Calculated properties

CsSnIO6 (P312, #149)
functional: DFT-r2SCAN
r2SCAN band gap without spin-orbit coupling: 3.08 eV

Ac2GeBr2 (R-3m, #166)
functional: DFT-r2SCAN
r2SCAN band gap without spin-orbit coupling: 0.74 eV

ZrSnSe2S2 (Pmn21)
functional: DFT-r2SCAN
r2SCAN band gap without spin-orbit coupling: 0.19 eV

tetragonal Zn2TiO4
functional: DFT-r2SCAN
r2SCAN band gap without spin-orbit coupling: 2.79 eV
measured: Zn2TiO4 (cubic inverse spinel, Fd-3m): optical gap 3.44 eV (direct Tauc plot, phase assigned within multiphase powder, diffuse reflectance Tauc plot)

half-Heusler LiAlSi
functional: DFT-r2SCAN
r2SCAN band gap without spin-orbit coupling: 0.31 eV

Na3VO3S (R3c)
functional: DFT-r2SCAN
r2SCAN band gap without spin-orbit coupling: 3.39 eV

NaAg2Be2F7 (R32, #155)
functional: DFT-r2SCAN
r2SCAN band gap without spin-orbit coupling: 2.81 eV

C12H15NO6 (P2_1, #4)
functional: DFT-r2SCAN
r2SCAN band gap without spin-orbit coupling: 2.92 eV